Simulation summary

Formula & System & Functional & Remark & Lowest principal static dielectric constant & Middle eigenvalue of the static dielectric tensor & Maximum principal static relative permittivity \\
\hline
perovskite modification of GdAlO$_{3}$ & equilibrium Pnma lattice, pseudocubic a, b, c from shortest to longest, single domain under constant strain at 0 K & PBEsol & - & 16.8 & 17.4 & 18.3 \\
Ruddlesden-Popper Ba2TiO4 & stress-free, space group I4/mmm, the ideal Ruddlesden-Popper cell's axes a ≤ b, single domain at 0 K and fixed strain & LDA & the same calculation in r2SCAN+rVV10 missed its lab check; functionals disagree over twofold along one direction; functionals give different space groups & 19.8 & 331 & 331 \\
Mg-doped rutile TiO$_{2}$ with 1 Mg replacing Ti and 1 O vacancy per 8 formula units & most stable candidate in the search, -2% biaxially strained (001) layer with Cm symmetry, rutile prototype axes with b ≥ a, monodomain at 0 K with no strain relaxation & r2SCAN+rVV10 with PBEsol's Born charges and ε∞ & this method missed its lab check; the cell is polar, so this may be a frozen ferroelectric's response; undoped rutile TiO2 comes out much too soft & 60.9 & 63.8 & 85.8 \\
perovskite modification of SrZrO$_{3}$ & single-domain (110) film, -2% biaxial epitaxial strain, Pnma, a$_{pc}$ ≤ b$_{pc}$, at 0 K and constant strain & PBEsol & not checked against measurements & 28.1 & 30.2 & 36.1 \\
TiO$_{2}$/SnO$_{2}$ superlattice (rutile phase, (001) stacking) & 1 and 3 cation planes in turn, stress-free, space group Cmmm, the ideal rutile cell's axes a ≤ b, single domain at 0 K and fixed strain & r2SCAN+rVV10 with PBEsol's Born charges and ε∞ & this method missed its lab check; undoped rutile TiO2 comes out much too soft & 18.7 & 18.9 & 22.2 \\
Ruddlesden-Popper phase Ca$_{2}$ZrO$_{4}$ & stress-free, space group Pbca, the ideal Ruddlesden-Popper cell's axes a ≤ b, single domain at 0 K and fixed strain & r2SCAN+rVV10 with PBEsol's Born charges and ε∞ & - & 14.9 & 22.2 & 23.2 \\
Si-doped rutile TiO$_{2}$ (3 Si replacing Ti in 8 formula units) & one quasi-random cell, stress-free, space group P-1, the ideal rutile cell's axes a ≤ b, single domain at 0 K and fixed strain & PBEsol & the same calculation in r2SCAN+rVV10 missed its lab check; functionals give different space groups; undoped rutile TiO2 comes out much too soft & 31.5 & 38.1 & 58.4 \\
perovskite (BaTiO$_{3}$)_8 containing 1 substitutional Hf at Ti positions & SG R3m, relaxed to stress = 0, a$_{pc}$ ≤ b$_{pc}$ ≤ c$_{pc}$, 1 domain, 0 K, const. strain & LDA & the same calculation in r2SCAN+rVV10 missed its lab check; the cell is polar, so this may be a frozen ferroelectric's response & 40.3 & 65.9 & 65.9 \\
rutile TiO2 with 1 Ge for Ti in 8 formula units & (110) film clamped to the lattice of MoO2, space group Cm, the ideal rutile cell's axes a ≤ b, single domain at 0 K and fixed strain & LDA & the same calculation in r2SCAN+rVV10 missed its lab check; for one orientation of the dopants; the cell is polar, so this may be a frozen ferroelectric's response; undoped rutile TiO2 comes out much too soft & 38.3 & 54.7 & 76.3 \\
rutile TiO$_{2}$ with 1 Ca_Ti and 2 H_i per 8-f.u. cell & clamped single-domain crystal at 0 K, lowest-energy atomic arrangement found, optimized at zero stress, space group Cm, referred to ideal rutile axes a ≤ b & PBEsol & the same calculation in r2SCAN+rVV10 missed its lab check; undoped rutile TiO2 comes out much too soft & 29.0 & 52.5 & 111 \\
perovskite GdScO3 & (001) film at -2% biaxial strain, space group P21/m, pseudocubic axes a ≤ b, single domain at 0 K and fixed strain & PBEsol & not checked against measurements & 20.5 & 28.3 & 29.1 \\
RP-phase Sr$_{4}$Ti$_{3}$O$_{10}$ co-doped with 1 La at the Sr site and 1 Al at the Ti site per 2 f.u. & lowest arrangement found, stress-free, space group C2, the ideal Ruddlesden-Popper cell's axes a ≤ b, single domain at 0 K and fixed strain & PBEsol & the same calculation in r2SCAN+rVV10 missed its lab check; a very soft mode makes the permittivity uncertain along one axis; functionals disagree over twofold along one direction; the soft mode is very sensitive to the pseudopotentials; its symmetry isn't settled & 29.2 & 123 & 640 \\
perovskite SrTiO$_{3}$ with 1 Ti replaced by Zn and 2 Sr by La in a supercell of 8 formula units & most favorable arrangement found, cell and ions relaxed, space group P1, pseudo-cubic axes with a ≤ b ≤ c, monodomain fixed-strain response at 0 K & LDA & the same calculation in r2SCAN+rVV10 missed its lab check; the cell is polar, so this may be a frozen ferroelectric's response; omits the quantum motion that keeps real SrTiO3 non-polar & 111 & 130 & 191 \\
TiO$_{2}$/SnO$_{2}$ superlattice (rutile phase, (100) stacking) & 2 and 2 cation planes in turn, stress-free, space group Pc, the ideal rutile cell's axes, single domain at 0 K and fixed strain & LDA & the same calculation in r2SCAN+rVV10 missed its lab check; the cell is polar, so this may be a frozen ferroelectric's response; undoped rutile TiO2 comes out much too soft & 21.2 & 32.1 & 59.0 \\
(111)-oriented SrTiO$_{3}$/CaHfO$_{3}$ perovskite superlattice & 1 and 1 cation planes in turn, stress-free, space group Pc, pseudocubic axes a ≤ b ≤ c, single domain at 0 K and fixed strain & r2SCAN+rVV10 with PBEsol's Born charges and ε∞ & this method missed its lab check; the cell is polar, so this may be a frozen ferroelectric's response; omits the quantum motion that keeps real SrTiO3 non-polar & 43.3 & 47.9 & 49.9 \\
(La, H) co-doped anatase TiO$_{2}$ (1 La_Ti + 1 H_i in 8 f.u.) & most stable ordering identified (P1), optimized at zero stress, undistorted anatase axes labeled so that a ≤ b, single-domain state at 0 K and fixed strain & LDA & the same calculation in r2SCAN+rVV10 missed its lab check; the cell is polar, so this may be a frozen ferroelectric's response & 24.7 & 31.7 & 38.0 \\
rutile TiO$_{2}$ with 1 Sc_Ti and 1 H_i per 8-f.u. cell & stress-free P1 phase, most stable arrangement tested, ideal rutile frame with a ≤ b, single-domain state at fixed strain and 0 K & PBEsol & the same calculation in r2SCAN+rVV10 missed its lab check; undoped rutile TiO2 comes out much too soft & 50.6 & 99.7 & 139 \\
Al-doped rutile TiO$_{2}$ with 2 Al replacing Ti and 1 O vacancy per 8 formula units & lowest arrangement found, (101) film strained 50% of the way to the lattice of RuO2, space group P1, the ideal rutile cell's axes, single domain at 0 K and fixed strain & PBEsol & the same calculation in r2SCAN+rVV10 missed its lab check; undoped rutile TiO2 comes out much too soft & 29.0 & 29.7 & 77.5 \\
aluminum-doped TiO$_{2}$ anatase (2 Al in place of titanium and 1 vacant oxygen site in 8 formula units) & single quasi-random structure, sp. gr. P-1, a ≤ b (ideal anatase axes), single domain at 0 K, cell fixed at its stress-free shape and volume & LDA & the same calculation in r2SCAN+rVV10 missed its lab check; the anatase cell is partly reconstructed; its symmetry isn't settled & 14.6 & 18.9 & 21.7 \\
Al-doped rutile TiO$_{2}$ with 2 Al replacing Ti and 1 O vacancy per 16 formula units & lowest arrangement found, (101) film at 0% biaxial strain, space group Fmm2, the ideal rutile cell's axes, single domain at 0 K and fixed strain & LDA & the same calculation in r2SCAN+rVV10 missed its lab check; functionals give different space groups; for one orientation of the dopants; the cell is polar, so this may be a frozen ferroelectric's response; undoped rutile TiO2 comes out much too soft & 60.1 & 102 & 432 \\
rutile TiO$_{2}$ supercell (8 formula units) with 1 Er and 1 Ta substituting for Ti atoms & clamped single-domain crystal at 0 K, lowest-energy atomic arrangement found, optimized at zero stress, space group Cm, referred to ideal rutile axes a ≤ b & PBEsol & the same calculation in r2SCAN+rVV10 missed its lab check; a very soft mode makes the permittivity uncertain along one axis; the cell is polar, so this may be a frozen ferroelectric's response; undoped rutile TiO2 comes out much too soft & 94.9 & 108 & 650 \\
anatase TiO2 with 4 Si for Ti in 8 formula units & one quasi-random cell, stress-free, space group P2221, the ideal anatase cell's axes a ≤ b, single domain at 0 K and fixed strain & PBEsol & the same calculation in r2SCAN+rVV10 missed its lab check & 14.5 & 20.1 & 23.7 \\
Mg/F co-substituted rutile TiO$_{2}$ (1 Ti-site Mg and 2 O-site F per 8 f.u.) & lowest arrangement found, stress-free, space group C2/m, the ideal rutile cell's axes a ≤ b, single domain at 0 K and fixed strain & r2SCAN+rVV10 with PBEsol's Born charges and ε∞ & this method missed its lab check; functionals disagree over twofold along one direction; undoped rutile TiO2 comes out much too soft & 42.5 & 100 & 193 \\
perovskite modification of SrSnO$_{3}$ & (110)-oriented film under 0% biaxial strain, space group P-1, pseudocubic axes with a ≤ b, single domain, 0 K, constant strain & PBEsol & not checked against measurements; functionals give different space groups & 15.8 & 17.6 & 18.2 \\